At the DFT (r2SCAN) level, Li2MnN2 (P-3m1) shows a CBM effective mass of 1.60 m_e.